Simulation summary

[HSE03] Ba2SrReO6(0 1 0) slab in C2/m, 8.9 Å thin film: electron work function = 2.60 eV
[PBEsol] TaIrAl(10-10) slab in P-62m, 6.4 Å thin film: electron work function = 4.53 eV
[r2SCAN] V3Ag2(1 1 0) slab in I4/mmm, 4.2 Å thin film: electron work function = 4.35 eV
[r2SCAN] MgNd2Ni2(1 0 0) slab in P4/mbm, 3.7 Å thin film: electron work function = 2.44 eV
[HSEsol] Ag2PO4(0 0 1) slab in Fddd, 11.8 Å thin film: electron work function = 8.11 eV
[HISS] Ta6Al7, (10-11) film, ~13 Å thick, outermost Al replaced by Si: electron work function = 3.94 eV
[LDA] U2Co2In(1 0 0) slab in P4/mbm, 3.7 Å thin film: electron work function = 3.65 eV
[LDA] CuPS(0 1 0) slab in Pnma, 8.8 Å thin film: electron work function = 5.19 eV
[r2SCAN+SOC] Rh4Cu in I4/m, (110) surface, 12.6 Å film: electron work function = 4.76 eV
[r2SCAN] La3PdZn, (110) film, ≈10-Å-thick layer, indices in the ordered crystal's lattice basis: electron work function = 2.81 eV
[r2SCAN+SOC] Pt2AgTe3(0001) slab in P-3m1, 10.3 Å thin film: electron work function = 4.69 eV
[PBEsol+SOC] TiNbMnRu(1 1 0) slab in P4mm, 6.4 Å thin film: electron work function = 4.49 eV
[r2SCAN+SOC] Y2Cu2Ga(1 0 0) slab in Immm, 8.2 Å thin film: electron work function = 3.58 eV
[HSE03] Sc4RhAu2Ag in R-3m, (11-20) surface, 11.8 Å film: electron work function = 3.58 eV
[HSE06] ScHfAg(1 1 0) slab in Pnma, 8.5 Å thin film: electron work function = 3.37 eV
[r2SCAN] Zr2InN, (11-20) film, about 10 Å thick (on the ordered crystal's own axes), with Al for the outermost In: electron work function = 3.20 eV
[r2SCAN] Y2Ag2Sn(1 0 0) slab in P4/mbm, 7.6 Å thin film: electron work function = 3.25 eV
[HSE03] LaHfNbN3(1 0 0) slab in P21/m, 11.1 Å thin film: electron work function = 3.07 eV
[HSE06] ScHfRhZn(1 1 0) slab in P4mm, 4.6 Å thin film: electron work function = 3.85 eV
[PBEsol] CoNiB(0 1 0) slab in Fdd2, 6.9 Å thin film: electron work function = 5.38 eV
[HSE06] ScMoC2(11-20) slab in P63/mmc, 4.7 Å thin film: electron work function = 4.00 eV
[vdW-DF2] CaZn3Ge2(1 0 0) slab in C2/m, 21.5 Å thin film: electron work function = 3.89 eV
[r2SCAN] V in Fd-3m, (001) surface, 4.6 Å film: electron work function = 3.65 eV; vs observed: V (Im-3m): work function = 4.3 eV (bulk)
[r2SCAN+SOC] ZrRuSb in F-43m, (110) surface, 19.9 Å film: electron work function = 3.89 eV
[HSE06] BaSr2RhO5(0 1 0) slab in Immm, 8.9 Å thin film: electron work function = 4.19 eV
[r2SCAN+SOC] ScAu2Si(1 1 0) slab in Cmcm, 11.1 Å thin film: electron work function = 4.84 eV
[r2SCAN] AgAl4(1 0 1) slab in I4/mmm, 5.7 Å thin film: electron work function = 4.21 eV
[PBEsol] Sc3HfC2S2(11-20) slab in P3m1, 6.8 Å thin film: electron work function = 3.23 eV
[HSE06] Ti5WRu6, (001) film, parent-cubic {110} orientation, thickness of about 13 Å, with replacement of the outermost ruthenium by iridium (remark: doubtful: this k-mesh is coarse for a metal): electron work function = 4.63 eV
[MS1] Ti3In, (001) film, approximately 10 Å in thickness, {10-10}-oriented in the parent hexagonal frame, thallium in place of the outermost indium: electron work function = 4.07 eV
[r2SCAN+rVV10] FeCo3Ge(0 0 1) slab in Cmcm, 5.9 Å thin film: electron work function = 4.80 eV
[HSE06] CaMgY2(1 1 0) slab in P4/mmm, 5.3 Å thin film: electron work function = 3.07 eV